Simulation summary

According to SevenNet-l3i5 (machine-learned potential), GeC3Si16 (P1) has a bulk modulus B of 100 GPa.
At the HSE06@PBE level, a two-dimensional (2D) nanosheet of ZrSSe (P3m1, trigonal) (N = 3 layers) shows a theoretical energy gap of 1.49 eV. As measured, ZrSSe (P-3m1) has a band gap of 1.46 eV (single crystal, n-type, approximate).
At the r2SCAN level, the ThNiIn (10-10) surface (P-62m, hexagonal) (18.8 Å thick film) shows a surface energy γ of 1.48 J m-2.
According to PBEsol, tin replacing scandium in AuScO2 (R-3m, rhombohedral) (1/7 substitution) has a substitutional energy of 6.42 eV.
At the PBEsol level, a neutral oxygen-site vacancy (next to 2 Fe and 2 Sc) in FeScO3 (R32, rhombohedral) (40 atoms per supercell) shows an average outward displacement of the defect's nearest neighbors of 0.075 Å and a max. displacement of host atoms of 0.153 Å.
At the LDA level, iodine replacing selenium (site 1 of 3) in a sheet of arsenic triselenide (As2Se3) (x_I = 16.7%) (remark: doubtful) shows a M_tot per cell of 0.003 Bohr magnetons and a maximum spin magnetic moment on a single atom of 0.001 Bohr magnetons.
At the PBEsol level, Sr3Zn6Sb2As4 (C2/m, monoclinic) shows a mean atomic volume of 23.3 Å^3/atom.
At the PBEsol level, the Ag2Tl2AsCl (100) surface (Pmn21, orthorhombic) (6.9 Å thick film) (remark: doubtful: it includes the strain energy of another functional's geometry) shows a surface energy γ of 0.32 J m-2.